DFT results

Q: What does DFT (r2SCAN) give for BaTl2In2 (I4/mmm)?
A: The highest Γ-point phonon frequency without LO–TO splitting is 113 1/cm and the frequency of the lowest-lying optical mode is -29 1/cm.